Simulation summary

With rev-vdW-DF2, we obtain for O2* → 2 O* on Rh(100) (remark: it probably has a faster way to split; the saddle is mainly another motion than the bond's breaking) a length of the breaking O-O bond at the TS of 1.38 Å, an absolute value of the transition-state imaginary frequency, frozen slab of 91 1/cm, a total net Bader charge of the adsorbed species in the TS geometry of -0.67 e and a zero-point vibrational energy correction to the forward reaction barrier of -0.01 eV.